First-principles data

harmonic transition-state theory on RPBE//rev-vdW-DF2 run on bond scission in Co(CH2CHCH2)(CO)3* to give Co(CO)3* and CH2CHCH2* on Si-terminated CoSi2(111) with a pre-existing Cl adlayer of 8.1 atoms per nm², cell cross-section 1.49 nm^2 (remark: the surface itself rearranges; a lower path may have been missed; may be too fast, as any rise to the separated fragments isn't counted) finished: log10 of the reactive sticking probability at 300 °C, assuming no blocking by the layer = -33.5
harmonic transition-state theory on rev-vdW-DF2 run on the reaction HCOOH* → COOH* + H* on Ru(10-15) precovered with 0.6 cymene per nm², 1.69 nm² cell, cymene: p-cymene (remark: this method missed its lab check on clean surfaces' barriers; the search may have missed a lower arrangement of the layer; any barrier to entering the layer is left out) finished: log10 of the reactive sticking probability at 300 °C, assuming no blocking by the layer = 0.0
harmonic transition-state theory on r2SCAN+rVV10//rev-vdW-DF2 run on the reaction Si3H8* → SiH3SiH2* + SiH3* on Si-terminated C54-TiSi2(111) precovered with 10.3 CH3 per nm², 1.36 nm² cell (remark: the same calculation in rev-vdW-DF2 missed its lab check on clean surfaces' barriers; the layer has a lower arrangement that the search missed; the surface itself rearranges; may include a further rebuilding of the surface; only an estimate, as no saddle converged) finished: log10 of the reactive sticking probability at 300 °C, assuming no blocking by the layer = -26.6
harmonic transition-state theory on optB88-vdW//rev-vdW-DF2 run on splitting of surface-bound Si2Cl6 into adsorbed SiCl2SiCl3 and one chlorine adatom on the silicon-terminated (110) face of Mo3Si precovered with 14.8 fluorine atoms per square nanometer, cell cross-section 1.35 nm^2 (remark: the same calculation in rev-vdW-DF2 missed its lab check on clean surfaces' barriers; the layer has a lower arrangement that the search missed; the surface itself rearranges; counts from the reactant's rearranged layer; the top may be too high, as its layer is in a higher form than the reactant's; may include a further rebuilding of the surface; a lower path may have been missed; may be too fast, as any rise to the separated fragments isn't counted) finished: log10 of the reactive sticking probability at 300 °C, assuming no blocking by the layer = -22.0
harmonic transition-state theory on optB88-vdW//rev-vdW-DF2 run on reaction MoCp2Cl2* → Mo(cyclo[CCHCHCHCH])CpCl2* + H* on Mo(110) precovered with 9.1 NH per nm², cell cross-section 1.75 nm^2 (remark: the same calculation in rev-vdW-DF2 missed its lab check on clean surfaces' barriers; the layer has a lower arrangement that the search missed; the layer rearranges into a higher form than its reference, and a lower one may exist; the barrier may be too low, as DFT didn't follow the whole path; any barrier to entering the layer is left out; may be too fast, as any rise to the separated fragments isn't counted) finished: log10 of the reactive sticking probability at 300 °C, assuming no blocking by the layer = 0.0
harmonic transition-state theory on rev-vdW-DF2 run on SiH2Cl2(ads) → SiHCl2(ads) + H(ads) on Si-terminated tetragonal WSi2(112), CO-precovered at 9.6 nm⁻², cell cross-section 1.24 nm^2 (remark: this method missed its lab check on clean surfaces' barriers; the layer has a lower arrangement that the search missed; the surface itself rearranges; counts from the reactant's rearranged layer; the top may be too high, as its layer is in a higher form than the reactant's; the search may have missed a lower arrangement of the layer; may include a further rebuilding of the surface; the layer is metastable; only an estimate, as no saddle converged) finished: log10 of the reactive sticking probability at 300 °C, assuming no blocking by the layer = -15.8
harmonic transition-state theory on r2SCAN+rVV10//rev-vdW-DF2 run on SiH3N(CH3)2* → SiH2N(CH3)2* + H* step on Si-terminated TaSi2(10-12) at a CH3O precoverage of 7.9 nm⁻², cell cross-section 1.53 nm^2 (remark: the same calculation in rev-vdW-DF2 missed its lab check on clean surfaces' barriers; the layer has a lower arrangement that the search missed; the surface itself rearranges; counts from the reactant's rearranged layer; the top may be too high, as its layer is in a higher form than the reactant's; the search may have missed a lower arrangement of the layer; may include a further rebuilding of the surface; may be too fast, as any rise to the separated fragments isn't counted) finished: log10 of the reactive sticking probability at 300 °C, assuming no blocking by the layer = -10.4
harmonic transition-state theory on optB88-vdW//rev-vdW-DF2 run on Si3H8* → SiH3SiH2* + SiH3* step on Si-terminated tetragonal-phase MoSi2(112) at an Cl pre-coverage of 8.1 nm⁻², cell cross-section 1.24 nm^2 (remark: the same calculation in rev-vdW-DF2 missed its lab check on clean surfaces' barriers; the layer has a lower arrangement that the search missed; the surface itself rearranges; the layer rearranges into a higher form than its reference, and a lower one may exist; may include a further rebuilding of the surface; DFT didn't follow the whole path) finished: log10 of the reactive sticking probability at 300 °C, assuming no blocking by the layer = -27.2